Relaxed structures from a DFT study of the step Ge2H6(g) → Ge2H5* + H* (at the two atoms of one dimer (bare Ge and bare Ge)) on otherwise H-covered Si(001)-2×1

They can include metastable forms, forms that only their symmetry keeps from distorting, and reference structures, such as a clean host or a free molecule. Many lattices were held, and may come from another functional. Learned potentials proposed many of the starting structures, and made any amorphous part.

A slab (4 Ge, 52 H and 110 Si atoms), relaxed in r2SCAN+rVV10 with the first 64 atoms held:
166
Lattice="15.3748 0 0 0 15.3748 0 0 0 23" pbc="T T F"
H 1.922 0.789 4.75
H 5.766 0.789 4.75
H 9.609 0.789 4.75
H 13.453 0.789 4.75
H 1.922 3.055 4.75
H 5.766 3.055 4.75
H 9.609 3.055 4.75
H 13.453 3.055 4.75
H 1.922 4.633 4.75
H 5.766 4.633 4.75
H 9.609 4.633 4.75
H 13.453 4.633 4.75
H 1.922 6.899 4.75
H 5.766 6.899 4.75
H 9.609 6.899 4.75
H 13.453 6.899 4.75
H 1.922 8.476 4.75
H 5.766 8.476 4.75
H 9.609 8.476 4.75
H 13.453 8.476 4.75
H 1.922 10.742 4.75
H 5.766 10.742 4.75
H 9.609 10.742 4.75
H 13.453 10.742 4.75
H 1.922 12.32 4.75
H 5.766 12.32 4.75
H 9.609 12.32 4.75
H 13.453 12.32 4.75
H 1.922 14.586 4.75
H 5.766 14.586 4.75
H 9.609 14.586 4.75
H 13.453 14.586 4.75
Si 1.922 1.922 5.718
Si 5.766 1.922 5.718
Si 9.609 1.922 5.718
Si 13.453 1.922 5.718
Si 1.922 5.766 5.718
Si 5.766 5.766 5.718
Si 9.609 5.766 5.718
Si 13.453 5.766 5.718
Si 1.922 9.609 5.718
Si 5.766 9.609 5.718
Si 9.609 9.609 5.718
Si 13.453 9.609 5.718
Si 1.922 13.453 5.718
Si 5.766 13.453 5.718
Si 9.609 13.453 5.718
Si 13.453 13.453 5.718
Si 0 1.922 7.077
Si 3.844 1.922 7.077
Si 7.687 1.922 7.077
Si 11.531 1.922 7.077
Si 0 5.766 7.077
Si 3.844 5.766 7.077
Si 7.687 5.766 7.077
Si 11.531 5.766 7.077
Si 0 9.609 7.077
Si 3.844 9.609 7.077
Si 7.687 9.609 7.077
Si 11.531 9.609 7.077
Si 0 13.453 7.077
Si 3.844 13.453 7.077
Si 7.687 13.453 7.077
Si 11.531 13.453 7.077
Si 3.876 0.001 8.431
Si 7.655 0.001 8.43
Si 11.565 0 8.432
Si 15.343 0 8.432
Si 3.875 3.843 8.431
Si 7.654 3.843 8.431
Si 11.563 3.843 8.433
Si 15.342 3.843 8.432
Si 3.876 7.688 8.434
Si 7.657 7.688 8.434
Si 11.563 7.688 8.436
Si 15.34 7.688 8.435
Si 3.875 11.531 8.432
Si 7.657 11.531 8.433
Si 11.564 11.531 8.434
Si 15.343 11.531 8.433
Si 1.923 0.002 9.704
Si 9.61 -0.001 9.701
Si 1.921 3.843 9.704
Si 9.607 3.842 9.704
Si 1.92 7.69 9.708
Si 9.609 7.688 9.713
Si 1.921 11.53 9.707
Si 9.611 11.527 9.709
Si 5.766 0.003 9.869
Si 13.454 -0.001 9.873
Si 5.763 3.84 9.869
Si 13.454 3.842 9.871
Si 5.767 7.686 9.873
Si 13.452 7.69 9.88
Si 5.764 11.534 9.869
Si 13.454 11.531 9.875
Si 1.922 1.923 11.019
Si 9.609 1.919 11.016
Si 1.921 5.765 11.018
Si 9.605 5.762 11.022
Si 1.918 9.611 11.026
Si 9.612 9.608 11.032
Si 1.925 13.455 11.016
Si 9.61 13.454 11.016
Si 5.765 1.921 11.272
Si 13.454 1.921 11.274
Si 5.761 5.759 11.269
Si 13.454 5.762 11.272
Si 5.763 9.612 11.267
Si 13.456 9.615 11.284
Si 5.767 13.457 11.266
Si 13.456 13.453 11.275
Si 0.11 1.922 12.513
Si 3.734 1.923 12.511
Si 7.797 1.915 12.508
Si 11.421 1.916 12.508
Si 7.789 5.737 12.507
Si 11.421 5.742 12.503
Si 0.11 5.764 12.51
Si 3.733 5.764 12.51
Si 0.111 9.615 12.53
Si 3.737 9.609 12.509
Si 7.788 9.634 12.508
Si 11.426 9.627 12.524
Si 0.115 13.456 12.51
Si 3.74 13.458 12.505
Si 7.796 13.461 12.505
Si 11.421 13.459 12.508
Si 0.721 0.001 13.73
Si 3.128 0.001 13.729
Si 8.406 0 13.729
Si 10.812 0 13.729
Si 0.718 3.844 13.731
Si 3.125 3.844 13.73
Si 8.406 3.828 13.732
Si 10.813 3.831 13.729
Si 0.723 7.683 13.73
Si 3.13 7.687 13.729
Si 0.74 11.543 13.733
Si 3.143 11.536 13.723
Si 8.396 11.547 13.728
Si 10.801 11.548 13.729
Ge 8.36 7.685 13.77
Ge 10.856 7.677 13.8
H 3.664 -0.001 15.122
H 11.349 0 15.122
H 0.182 3.846 15.125
H 3.661 3.845 15.124
H 7.869 3.83 15.125
H 11.348 3.83 15.123
H 0.195 7.661 15.127
H 3.664 7.685 15.123
H 13.699 9.975 15.102
H 3.678 11.537 15.116
H 7.862 11.547 15.122
H 0.239 11.574 15.138
H 11.315 11.565 15.13
H 0.187 15.373 15.124
H 7.868 15.373 15.121
H 7.804 7.683 15.205
Ge 11.777 7.566 16.046
H 12.555 6.252 16.174
Ge 13.241 9.433 16.456
H 10.641 7.53 17.073
H 12.515 10.548 17.204
H 14.476 9.018 17.256

A slab (4 Ge, 52 H and 110 Si atoms), relaxed in rev-vdW-DF2 with the first 64 atoms held:
166
Lattice="15.3748 0 0 0 15.3748 0 0 0 23" pbc="T T F"
H 1.922 0.789 4.75
H 5.766 0.789 4.75
H 9.609 0.789 4.75
H 13.453 0.789 4.75
H 1.922 3.055 4.75
H 5.766 3.055 4.75
H 9.609 3.055 4.75
H 13.453 3.055 4.75
H 1.922 4.633 4.75
H 5.766 4.633 4.75
H 9.609 4.633 4.75
H 13.453 4.633 4.75
H 1.922 6.899 4.75
H 5.766 6.899 4.75
H 9.609 6.899 4.75
H 13.453 6.899 4.75
H 1.922 8.476 4.75
H 5.766 8.476 4.75
H 9.609 8.476 4.75
H 13.453 8.476 4.75
H 1.922 10.742 4.75
H 5.766 10.742 4.75
H 9.609 10.742 4.75
H 13.453 10.742 4.75
H 1.922 12.32 4.75
H 5.766 12.32 4.75
H 9.609 12.32 4.75
H 13.453 12.32 4.75
H 1.922 14.586 4.75
H 5.766 14.586 4.75
H 9.609 14.586 4.75
H 13.453 14.586 4.75
Si 1.922 1.922 5.718
Si 5.766 1.922 5.718
Si 9.609 1.922 5.718
Si 13.453 1.922 5.718
Si 1.922 5.766 5.718
Si 5.766 5.766 5.718
Si 9.609 5.766 5.718
Si 13.453 5.766 5.718
Si 1.922 9.609 5.718
Si 5.766 9.609 5.718
Si 9.609 9.609 5.718
Si 13.453 9.609 5.718
Si 1.922 13.453 5.718
Si 5.766 13.453 5.718
Si 9.609 13.453 5.718
Si 13.453 13.453 5.718
Si 0 1.922 7.077
Si 3.844 1.922 7.077
Si 7.687 1.922 7.077
Si 11.531 1.922 7.077
Si 0 5.766 7.077
Si 3.844 5.766 7.077
Si 7.687 5.766 7.077
Si 11.531 5.766 7.077
Si 0 9.609 7.077
Si 3.844 9.609 7.077
Si 7.687 9.609 7.077
Si 11.531 9.609 7.077
Si 0 13.453 7.077
Si 3.844 13.453 7.077
Si 7.687 13.453 7.077
Si 11.531 13.453 7.077
Si 3.876 0.001 8.441
Si 7.655 0.001 8.441
Si 11.565 0 8.442
Si 15.342 0 8.443
Si 3.875 3.842 8.441
Si 7.654 3.843 8.441
Si 11.562 3.843 8.443
Si 15.342 3.843 8.442
Si 3.875 7.688 8.445
Si 7.657 7.688 8.445
Si 11.563 7.688 8.448
Si 15.34 7.688 8.446
Si 3.874 11.531 8.442
Si 7.657 11.531 8.444
Si 11.564 11.53 8.445
Si 15.342 11.531 8.444
Si 1.922 0.002 9.725
Si 9.609 0 9.722
Si 1.921 3.843 9.725
Si 9.607 3.843 9.725
Si 1.92 7.69 9.73
Si 9.609 7.688 9.735
Si 1.921 11.531 9.729
Si 9.61 11.527 9.732
Si 5.765 0.003 9.886
Si 13.454 -0.001 9.891
Si 5.763 3.84 9.886
Si 13.454 3.842 9.889
Si 5.767 7.686 9.891
Si 13.452 7.692 9.899
Si 5.764 11.534 9.886
Si 13.454 11.53 9.894
Si 9.608 1.92 11.048
Si 1.921 5.765 11.049
Si 1.925 13.456 11.048
Si 9.609 13.455 11.047
Si 1.921 1.923 11.051
Si 9.603 5.762 11.054
Si 1.917 9.611 11.059
Si 9.612 9.607 11.067
Si 5.764 1.921 11.298
Si 13.454 1.921 11.299
Si 5.761 5.758 11.295
Si 13.453 5.762 11.298
Si 5.763 9.613 11.292
Si 13.456 9.615 11.314
Si 5.767 13.458 11.292
Si 13.456 13.452 11.301
Si 7.793 1.915 12.547
Si 11.424 1.915 12.546
Si 7.782 5.734 12.548
Si 11.423 5.74 12.541
Si 0.106 5.764 12.548
Si 3.736 5.763 12.548
Si 3.741 9.61 12.547
Si 7.782 9.636 12.549
Si 0.112 13.456 12.549
Si 3.744 13.459 12.544
Si 7.792 13.463 12.543
Si 11.424 13.46 12.546
Si 0.106 1.923 12.552
Si 3.737 1.923 12.55
Si 0.108 9.617 12.573
Si 11.429 9.628 12.568
Si 0.716 0.002 13.781
Si 3.133 0.001 13.78
Si 8.401 0 13.78
Si 10.817 0 13.78
Si 0.712 3.845 13.782
Si 3.129 3.844 13.781
Si 8.4 3.826 13.784
Si 10.817 3.828 13.779
Si 0.722 7.681 13.78
Si 3.138 7.687 13.777
Ge 8.345 7.684 13.829
Si 0.74 11.546 13.786
Si 3.151 11.536 13.773
Si 8.388 11.55 13.778
Si 10.802 11.552 13.78
Ge 10.86 7.673 13.859
H 13.704 9.979 15.147
H 3.68 0 15.182
H 11.365 -0.001 15.182
H 0.165 3.847 15.185
H 3.677 3.846 15.184
H 7.853 3.827 15.186
H 11.364 3.827 15.182
H 0.19 7.654 15.187
H 3.682 7.686 15.181
H 3.699 11.538 15.176
H 0.232 11.581 15.2
H 7.842 11.551 15.182
H 11.322 11.576 15.191
H 0.17 15.373 15.184
H 7.851 15.373 15.181
H 7.776 7.682 15.275
Ge 11.797 7.547 16.117
H 12.592 6.225 16.231
Ge 13.262 9.437 16.522
H 10.655 7.494 17.156
H 14.52 9.035 17.315
H 12.524 10.562 17.27

A slab (4 Ge, 52 H and 110 Si atoms), relaxed in PBEsol with the first 64 atoms held:
166
Lattice="15.3748 0 0 0 15.3748 0 0 0 23" pbc="T T F"
H 1.922 0.789 4.75
H 5.766 0.789 4.75
H 9.609 0.789 4.75
H 13.453 0.789 4.75
H 1.922 3.055 4.75
H 5.766 3.055 4.75
H 9.609 3.055 4.75
H 13.453 3.055 4.75
H 1.922 4.633 4.75
H 5.766 4.633 4.75
H 9.609 4.633 4.75
H 13.453 4.633 4.75
H 1.922 6.899 4.75
H 5.766 6.899 4.75
H 9.609 6.899 4.75
H 13.453 6.899 4.75
H 1.922 8.476 4.75
H 5.766 8.476 4.75
H 9.609 8.476 4.75
H 13.453 8.476 4.75
H 1.922 10.742 4.75
H 5.766 10.742 4.75
H 9.609 10.742 4.75
H 13.453 10.742 4.75
H 1.922 12.32 4.75
H 5.766 12.32 4.75
H 9.609 12.32 4.75
H 13.453 12.32 4.75
H 1.922 14.586 4.75
H 5.766 14.586 4.75
H 9.609 14.586 4.75
H 13.453 14.586 4.75
Si 1.922 1.922 5.718
Si 5.766 1.922 5.718
Si 9.609 1.922 5.718
Si 13.453 1.922 5.718
Si 1.922 5.766 5.718
Si 5.766 5.766 5.718
Si 9.609 5.766 5.718
Si 13.453 5.766 5.718
Si 1.922 9.609 5.718
Si 5.766 9.609 5.718
Si 9.609 9.609 5.718
Si 13.453 9.609 5.718
Si 1.922 13.453 5.718
Si 5.766 13.453 5.718
Si 9.609 13.453 5.718
Si 13.453 13.453 5.718
Si 0 1.922 7.077
Si 3.844 1.922 7.077
Si 7.687 1.922 7.077
Si 11.531 1.922 7.077
Si 0 5.766 7.077
Si 3.844 5.766 7.077
Si 7.687 5.766 7.077
Si 11.531 5.766 7.077
Si 0 9.609 7.077
Si 3.844 9.609 7.077
Si 7.687 9.609 7.077
Si 11.531 9.609 7.077
Si 0 13.453 7.077
Si 3.844 13.453 7.077
Si 7.687 13.453 7.077
Si 11.531 13.453 7.077
Si 3.879 0.001 8.43
Si 7.653 0.001 8.43
Si 11.568 0 8.431
Si 15.34 0 8.432
Si 3.877 3.843 8.43
Si 7.652 3.843 8.431
Si 11.565 3.843 8.432
Si 15.34 3.843 8.431
Si 3.878 7.688 8.434
Si 7.655 7.688 8.434
Si 11.565 7.688 8.436
Si 15.338 7.688 8.434
Si 3.877 11.531 8.431
Si 7.655 11.531 8.433
Si 11.566 11.531 8.434
Si 15.34 11.531 8.432
Si 1.923 0.002 9.701
Si 9.61 -0.001 9.7
Si 1.921 3.844 9.702
Si 9.607 3.842 9.703
Si 1.92 7.69 9.706
Si 9.609 7.688 9.711
Si 1.921 11.531 9.704
Si 9.611 11.526 9.709
Si 5.766 0.003 9.869
Si 13.454 -0.001 9.874
Si 5.763 3.841 9.87
Si 13.454 3.841 9.872
Si 5.767 7.686 9.874
Si 13.452 7.69 9.88
Si 5.765 11.533 9.869
Si 13.454 11.531 9.875
Si 1.922 1.923 11.018
Si 9.609 1.919 11.016
Si 1.921 5.766 11.017
Si 9.605 5.762 11.022
Si 1.917 9.611 11.025
Si 9.613 9.607 11.034
Si 1.924 13.455 11.016
Si 9.611 13.454 11.016
Si 5.765 1.921 11.271
Si 13.454 1.921 11.272
Si 5.762 5.76 11.268
Si 13.453 5.761 11.271
Si 5.764 9.612 11.267
Si 13.454 9.614 11.282
Si 5.767 13.457 11.265
Si 13.455 13.453 11.273
Si 0.11 1.923 12.509
Si 3.735 1.923 12.508
Si 7.796 1.915 12.505
Si 11.422 1.916 12.506
Si 7.788 5.738 12.507
Si 11.422 5.744 12.501
Si 0.109 5.764 12.507
Si 3.734 5.765 12.507
Si 0.108 9.615 12.526
Si 3.737 9.61 12.506
Si 7.788 9.633 12.508
Si 11.428 9.624 12.525
Si 0.113 13.456 12.507
Si 3.74 13.458 12.502
Si 7.795 13.461 12.502
Si 11.423 13.459 12.507
Si 0.725 0.001 13.723
Si 3.124 0.001 13.722
Si 8.409 -0.001 13.722
Si 10.808 0 13.723
Si 0.722 3.844 13.724
Si 3.122 3.844 13.723
Si 8.41 3.828 13.725
Si 10.81 3.831 13.722
Si 0.725 7.684 13.723
Si 3.125 7.687 13.722
Si 0.739 11.542 13.725
Si 3.136 11.536 13.717
Si 8.402 11.547 13.723
Si 10.8 11.547 13.725
Ge 8.363 7.684 13.769
Ge 10.854 7.676 13.803
H 3.659 0 15.13
H 11.344 0 15.131
H 0.188 3.845 15.132
H 3.657 3.845 15.131
H 7.874 3.828 15.133
H 11.345 3.835 15.131
H 0.196 7.67 15.136
H 3.659 7.686 15.131
H 13.737 9.947 15.09
H 3.67 11.538 15.125
H 7.867 11.549 15.131
H 0.23 11.566 15.142
H 11.321 11.558 15.14
H 0.191 15.373 15.132
H 7.872 15.373 15.13
H 7.81 7.682 15.213
Ge 11.766 7.568 16.053
H 12.533 6.238 16.188
Ge 13.249 9.42 16.452
H 10.621 7.55 17.081
H 12.518 10.556 17.182
H 14.473 8.994 17.277
